isolated Ta(ads) on biaxially strained Rh(111) (ε = −1.5%, compressive) by RPBE (remark: the same calculation in r2SCAN+rVV10 missed its lab check on metal adatoms) → E_b of the adatom relative to the free atom (negative = bound) -7.149 eV
isolated V adatom on W(100) by DFT (PBEsol) (remark: the same calculation in r2SCAN+rVV10 missed its lab check on metal adatoms) → E_b of the adatom relative to the free atom (negative = bound) -6.197 eV
lone silicon adatom on monolayer MoSe₂ by HSE06+D3(BJ)//r2SCAN+rVV10 (remark: not checked against measurements; functionals disagree on its spin) → E_b of the adatom relative to the free atom (negative = bound) -1.522 eV
isolated Pt adatom on V(110) by DFT (PBEsol) (remark: the same calculation in r2SCAN+rVV10 missed its lab check on metal adatoms) → E_b of the adatom relative to the free atom (negative = bound) -7.466 eV
a single Re adatom on Au(100) by DFT (PBEsol) (remark: the same calculation in r2SCAN+rVV10 missed its lab check on metal adatoms; the adatom is metastable, as it's lower once it enters or rearranges the surface) → E_b of the adatom relative to the free atom (negative = bound) -4.319 eV
a single O adatom on Ag(110) by r2SCAN+rVV10 (remark: not checked against measurements) → E_b of the adatom relative to the free atom (negative = bound) -3.624 eV
single Mg adatom on bare CoSi2(111), ending in a Si-Co-Si trilayer by rev-vdW-DF2 (remark: the same calculation in r2SCAN+rVV10 missed its lab check on metal adatoms) → E_b of the adatom relative to the free atom (negative = bound) -2.488 eV
a single Co adatom on one layer of pseudomorphic Pd on Cu(111) by r2SCAN+rVV10 (remark: this method missed its lab check on metal adatoms; a lower site may have been missed; the adatom is metastable, as it's lower once it enters or rearranges the surface; the adatom is partly embedded, or the surface buckles under it; the added element's arrangement is assumed) → E_b of the adatom relative to the free atom (negative = bound) -3.438 eV